DFT results

* Cu-decorated Σ5 (210)[001] symmetric tilt GB in face-centred cubic Ir, substitutional solute on the Ir site, 1.21 atoms nm⁻²: r²SCAN minimum Cu–Ir separation 2.61 Å, net Bader charge of the Cu solute atom 0.38 e, solute-induced expansion normal to the boundary (relative to the clean boundary) -0.02 Å